Simulation summary

Q: What does DFT-PBE give for Hg2SSe (P3m1) (+0.5% uniaxial strain along [0001])?
A: The strain energy is 0.125 meV atom⁻¹ and the applied uniaxial stress (σ > 0 for tension) is 0.282 GPa.

Task: estimate the DFT-PBEsol result for InCu3O2 (R-3m) (-0.8% biaxial strain in the (0001) plane).
Answer: N(E) within ~0.2 eV of E_F 0.083 states/eV per atom, strain energy 0.442 meV atom⁻¹ and average of the two in-plane principal stresses (tension taken as positive) -0.460 GPa

Task: estimate the PET-MAD-S 1.6 (machine-learned potential) result for hexagonal ordered Ta0.8Nb0.2C (P-6m2, no. 187).
Answer: bulk modulus K 223 GPa

Q: What does PET-OMat-S (machine-learned potential) give for rhombohedral Cr4TiC5 (R-3m, no. 166)?
A: The arithmetic mean of the Voigt and Reuss shear moduli is 167.0 GPa, the modulus of elasticity (Hill average) is 414.6 GPa, the C11 is 484.2 GPa, the C12 is 154.7 GPa, the C13 is 167.9 GPa and the C33 is 457.2 GPa.

Q: What does DFT (r2SCAN) give for Sr2SbNbO6 (P4/mmm)?
A: The computed band gap E_g is 0.0 eV.

Task: estimate the rSCAN result for rhombohedral V3IrO6 (R3m, no. 160).
Answer: N(E) within ~0.2 eV of E_F 0.478 states/eV per atom

Task: estimate the DFT (r2SCAN) result for orthorhombic ordered InTe0.25Se0.5S0.25 (Fmm2, no. 42) (biaxially strained by -2% in the (001) plane).
Answer: strain energy 4.566 meV atom⁻¹ and average of the two in-plane principal stresses (tension taken as positive) -1.260 GPa

Task: estimate the BLYP result for monoclinic Pd2PtIrSi4 (Pm, no. 6).
Answer: formation energy -0.5 eV per atom

Task: estimate the DFT-PBEsol result for trigonal ordered CuGa0.5Al0.5O2 (P-3m1, no. 164) (biaxially strained by +1.2% in the (0001) plane).
Answer: wavenumber of the lowest-lying optical phonon at the Brillouin zone centre (negative if imaginary) 60.54 cm⁻¹ and mean electronic dielectric constant ε_∞ 5.714

Task: estimate the DFT (r2SCAN) result for In3Ga2AlP6 (Cm).
Answer: average volume per atom 23 Å^3/atom

Task: estimate the PET-OMat-S (machine-learned potential) result for Si3Ge5 (P-43m) (remark: without LO-TO splitting).
Answer: highest Γ-point phonon frequency 392 cm⁻¹

Task: estimate the SevenNet-l3i5 (machine-learned potential) result for cubic Ag3Pt (Pm-3m, no. 221) (+2.25% biaxial (001) strain at constant perpendicular cell length).
Answer: wavenumber of the lowest-lying optical phonon at the Brillouin zone centre (negative if imaginary) 98.07 cm⁻¹

Q: What does DFT-PBEsol give for Fe3Cu4In (Pmmm) (on the lattice of Fe3Rh4In)?
A: The magnetization M is 1.1 μ_B/atom.

Task: estimate the MACE-MPA-0+D3(BJ) (machine-learned potential) result for SiCO4 (Cmmm) (at 15 GPa) (remark: doubtful: it relaxed to a cell whose proportions differ from the given one's by over 8%).
Answer: average volume per atom 7 Å^3/atom

Q: What does PBE0 give for trigonal Al6PAs2Sb3 (P3m1, no. 156) (+2.25% biaxial (0001) strain at constant perpendicular cell length)?
A: The computed band gap E_g is 1.7 eV.

Task: estimate the DFT-PBEsol result for delafossite CuScO2 (R-3m, no. 166).
Answer: CBM effective mass 0.66 m_0